First-principles data

| Crystal | Space group | Case | Functional | Remark | Result |
|---|---|---|---|---|---|
| MoRu3Al2 | P4/mmm, no. 123 | Ni substitutional on Al, sublattice concentration 1/8 | AM05 | - | mean density of states in a window of roughly ±0.4 eV centred on EF 0.748 states/eV per atom |
| Sr4Pb4S4Te3Se | R3m, no. 160 | - | MACE-MPA-0 (machine-learned potential) | - | B0 37 GPa |
| SrMnSi | P4/nmm | (100) surface, 3.9 Å film | HSE06 | - | mean density of states in a window of roughly ±0.2 eV centred on EF 0.331 states/eV per atom; spin polarisation of the electronic states near the Fermi level -7.32 %; largest atomic spin magnetic moment 3.922 μB |
| AgAuCdO4 | P-1, no. 2 | - | r2SCAN | doubtful | mh* (harmonic average over directions) 2.548 m_e |
| Cd3ZnSeTe3 | Pmm2 | Ga substituting for Cd (next to 1 Se and 3 Te), 1 in 12 | PBEsol | doubtful | total spin magnetic moment of the cell 0.239 μB; largest atomic spin magnetic moment 0.046 μB |
| CaLaSi2(001) surface | Cmcm, no. 63 | 6.6-Å-thick slab | r2SCAN+D3(BJ) | - | γ_surf 1.1 J m-2 |
| Ag2HgSiSe3Te(010) surface | Cm, no. 8 | 4.2-Å-thick slab | r2SCAN+SOC | - | IP 5.5 eV |
| Ca2In2Bi3 | C2/m, no. 12 | - | HSE03 | - | calculated band gap 0.0 eV |
| Cs2SnCl6 (cesium hexachlorostannate(IV)) | P-3m1, no. 164 | - | r2SCAN | doubtful | mh* (harmonic average over directions) 2.786 m_e |
| K2PdF4 (potassium tetrafluoropalladate(II)) | P4/mmm, no. 123 | neutral vacant F site, 28-atom supercell, elemental reference states | SevenNet-l3i5 (machine-learned potential) | - | defect formation energy 3.4 eV |
| IrCoPtAl | P4mm | (110) surface, 3.9 Å film | HSE06 | - | mean density of states in a window of roughly ±0.2 eV centred on EF 0.346 states/eV per atom; largest atomic spin magnetic moment 2.233 μB |
| NbCo2Cu(110) surface | Fm-3m, no. 225 | 4.1-Å-thick slab | PBEsol | - | γ_surf 2.5 J m-2 |
| In4GaAs5 | I-4 | (100) surface, 19.0 Å film | PBEsol | - | E_vac − E_CBM 4.0 eV |
| TaIrNiZn | I-4m2, no. 119 | Cu substitutional on Ir, sublattice concentration 1/8 | PBEsol | - | mean density of states in a window of roughly ±0.4 eV centred on EF 0.540 states/eV per atom |
| Sc5Si2Te2 | - | (001)-oriented slab, around 11 Å in thickness, indices relative to the ordered structure's axes, outermost Sc exchanged for La | HISS | - | mean density of states in a window of roughly ±0.2 eV centred on EF 0.601 states/eV per atom |
| La4InGe | P21/m, no. 11 | K substitutional on La (next to 2 Ge and 1 In), sublattice concentration 1/16 | PBEsol | - | mean density of states in a window of roughly ±0.4 eV centred on EF 1.096 states/eV per atom |